Simulation summary

iridium [#225], self-supporting film (orientation (110), thickness 1.09 nm), 8 atomic layers, with 9.5 Cl atoms/nm² adsorbed in an ordered layer on the top face
functional: PBEsol on rescaled r2SCAN geometries
remark: functionals differ widely on its moments
density of states at the Fermi level (per atom of the conductor): 1.30 states/(eV atom)